Simulation summary

Ti4NbC4 (I4/m) | r²SCAN | ħω_p (intraband, unscreened): 3.66 eV | minimum unscreened plasma energy over polarizations: 3.16 eV | lowest plasmon frequency: 21.75 eV | solar absorptance αs (opaque): 48 % | visible transmittance T_vis at a film thickness of 10 nm: 28 % | spectral extent of optical hyperbolicity: 0.00 eV
Cs4RbCa3Br12 (Im-3m) | r2SCAN+rVV10 | interband contribution to ε2 at 3 eV: 0.00 | interband contribution to ε2 at 5 eV: 0.00
marcasite FeS2 (Pnnm) | HSE | calculated VBM–CBM gap: 2.2 eV
Fr2EuBr4 (I4/mmm) | r2SCAN+rVV10 | dNN(Eu–Br): 2.91 Å | dNN(Fr–Br): 3.60 Å
LiCaBi (P-62m) | r2SCAN+rVV10 shifted to the HSE06 gap | calculated absorption onset energy minus bandgap: 0.14 eV | direct absorption onset at α = 10 μm⁻¹: 2.30 eV | direct absorption coefficient at 589 nm: 4.3 per μm | ideal solar cell efficiency for a 0.5 μm thick absorber with direct absorption only: 26.2 %
TaAuZn2 (P4/mmm) | r²SCAN | shear elastic modulus: 55.6 GPa | Young's modulus of elasticity: 149 GPa | Poisson's ratio (μ): 0.34 | theoretical density: 13.5 g/cm³ | inverse volume compressibility: 153 GPa | universal anisotropy index (5G_V/GR + KV/KR − 6): 1.3
AgSeO4 (C2/c) | r²SCAN | elastic modulus c46: 2.2 GPa
NiAl2Br8 (C2/c) | r2SCAN+U+rVV10 | n-type DOS effective mass: 16 mₑ | effective density of states at the conduction band edge at 300 K: 1.6e+21 cm⁻³ | energy offset of the next same-spin conduction band: 0.00 eV | hole eff. mass: 5.7 mₑ | density-of-states mass md* for holes: 5.8 mₑ | effective density of states for holes at T = 300 K: 3.5e+20 cm⁻³